CsLiZrF6 (No. 149), biaxially strained by +3% in the (0001) plane, cell otherwise fixed by PET-MAD-S 1.6 (machine-learned potential) => strain energy 6.266 meV/atom, average in-plane normal stress (+ tensile, − compressive) 1.680 GPa
FePt3B4 (No. 25), in the unit cell of FeNi3B4 by PBEsol => DOS within ~0.2 eV of E_F 0.323 states/eV per atom
VCu8 (I4/mmm), +3% uniaxial strain along [001] by PBEsol (remark: not the ground state) => cell parameter a 7.521 Å, lattice parameter c 3.735 Å, mass per unit volume 8.793 g cm⁻³, mean distance to the closest neighbouring atom 2.491 Å, shortest Cu–neighbor distance in the first coordination shell 2.478 Å, distance from Cu to its farthest first-shell neighbor 2.586 Å
La2PbI2 (No. 166) by HSE06+D3 => cell parameter a 4.653 Å, lattice parameter c 32.74 Å, mass per unit volume 5.995 g cm⁻³, mean distance to the closest neighbouring atom 3.263 Å, shortest La–neighbor distance in the first coordination shell 3.229 Å, distance from La to its farthest first-shell neighbor 3.314 Å
CoNiSi2 (No. 11) by optB88-vdW => DOS within ~0.2 eV of E_F 0.370 states/eV per atom, spin polarization ratio near the Fermi energy -26.64 %, max. atomic spin moment m_s 0.328 μB
UCuP2 (I4/mmm), +1.5% biaxial strain in the (001) plane by PBEsol => DOS within ~0.2 eV of E_F 1.387 states/eV per atom, spin polarization ratio near the Fermi energy 64.59 %, max. atomic spin moment m_s 1.284 μB, strain energy 3.466 meV/atom, average in-plane normal stress (+ tensile, − compressive) 2.359 GPa
SnC2N2Se2 (No. 2) by evGW0@r2SCAN => calculated E_g^dir 3.703 eV
NbZnI4 (No. 12), in the unit cell of NbCdI4 by r2SCAN+D3(BJ) => mean distance to the closest neighbouring atom 2.846 Å, average Zn-site bond length (6 nearest neighbors) 2.961 Å
MnAg2Sn (No. 225), in the unit cell of MnPd2Sn by MS2 => calculated bandgap energy 0.00 eV
TaRu3O8 (R-3) by HSE06 (remark: doubtful: it includes the strain energy of another functional's geometry) => formation energy -1.31 eV/atom
WCr2PtC (No. 123), (001)-plane biaxial strain: +0.5% by HSE06 => DOS within ~0.4 eV of E_F 0.397 states/eV per atom, max. atomic spin moment m_s 2.393 μB, strain energy 1.042 meV/atom, average in-plane normal stress (+ tensile, − compressive) 2.400 GPa
Hf5Mo2 (No. 139) by HSE06 => calculated bandgap energy 0.00 eV